TaMoFe4 (F-43m), double counting: fixed, bands: pbesol, kelvin: 600; PBEsol+DMFT at 600 K with a fixed double counting; magnetic-ion contribution to the states at the poorer edge of the DMFT gap (0 if there is no gap or a wide band sets it) 0.00 %
MgAl2GeO6 (R-3); the RPA on the volume (on r2SCAN's orbitals); RPA equilibrium volume 9.01 A^3/atom
FeOsO4 (Pnc2), couplings: orders-hse06, transition: Néel, kelvin: 300; UppASD on a fit to orders in HSE06; f_max of the magnon dispersion at 300 K 48.5 THz; Néel point adopted for the spin-dynamics calculation 1138 K
Pt3Ge2 (Pnma); r2SCAN; crystal density 14.11 g/cm3; energy above the convex hull of competing phases 152 meV per atom; cohesive energy 5.25 eV/atom; N(E_F) 0.26 per eV per atom